DFT results

MnGa₂PoO₈ (Cmmm); r²SCAN; ΔH_f -1.54 eV per atom
YCuGa₂ (R3̄m); r²SCAN; electric field gradient V_zz at Y 0.14 ×10²¹ V/m²; η of the EFG at Y 0.00; electric field gradient V_zz at Cu 1.12 ×10²¹ V/m²; η of the EFG at Cu 0.00; abs(C_Q) for Cu 5.96 MHz; highest nuclear quadrupole resonance frequency of copper 2.98 MHz
Ta₄Nb₃V (P4/mmm); r²SCAN; C11 258 GPa; C12 149 GPa; C13 136 GPa; C33 267 GPa; C44 47.7 GPa; C66 50.4 GPa
ScCu5 (P6/mmm); r²SCAN; color coordinate L* 80; CIE a* 3; b* (CIELAB color) 6; CIE 1976 a,b chroma 6